Computed values

When N substituting for O (next to 1 Hf and 2 Zr) in HfZr2TiO8 (space group C2/m) (1 in 24) is calculated with DFT-PBEsol (remark: doubtful: the cell isn't fully relaxed), the substitution energy E<sub>sub</sub> is 5.56 eV.
When the Ga<sub>Ge</sub> defect (site 1 of 3) in Au<sub>3</sub>MgBa<sub>2</sub>Ge<sub>4</sub> (space group No. 115) (substituted fraction x = 1/16) is calculated with PET-MAD-S 1.6 (machine-learned potential), the substitution energy E<sub>sub</sub> is -0.37 eV.
When the Cl<sub>S</sub> defect (site 5 of 5) in HgSn<sub>2</sub>Pb<sub>2</sub>S<sub>5</sub> (space group No. 8) (substituted fraction x = 1/15) is calculated with DFT (LDA) (remark: doubtful: it includes the strain energy of another functional's geometry), the substitution energy E<sub>sub</sub> is -0.11 eV.
We ran DFT (r2SCAN) on the As<sub>Ga</sub> defect in chalcopyrite GaCuSe<sub>2</sub> (substituted fraction x = 1/8) and found that its substitution energy E<sub>sub</sub> is 2.52 eV.